DFT results

transition-state theory on r²SCAN+rVV10 (no better than guessing on published processes) gives the initial uptake of MoCl5 after the inhibitor 3-hexyne (100 Pa; a full layer wherever it stays) on bare Mo(110) versus β-Si3N4(0001) with 6.0 OH and 6.0 NH per nm² (partial pressure of the precursor: 10 Pa) (remark: this method missed its lab check on sticking probabilities; first steps on ideal surfaces, not a film's selectivity; the limits are for a further step that takes 1 s or no time; the slab has a lower form; this approach missed its lab check on selectivity; uptake on Mo(110) is rough; uptake on hydroxylated Si3N4 may be too high) a lower limit of log10 of the uptake rate on Mo(110) over that on hydroxylated Si3N4 (250 °C) of 0.0, a lower limit of log10 of the uptake rate on Mo(110) over that on hydroxylated Si3N4 (400 °C) of 2.3, a lower limit of log10 of the uptake rate on Mo(110) over that on hydroxylated Si3N4 (550 °C) of -0.6, a upper limit of log10 of the uptake rate on Mo(110) over that on hydroxylated Si3N4 (250 °C) of 4.8, a upper limit of log10 of the uptake rate on Mo(110) over that on hydroxylated Si3N4 (400 °C) of 4.8 and a upper limit of log10 of the uptake rate on Mo(110) over that on hydroxylated Si3N4 (550 °C) of 4.6.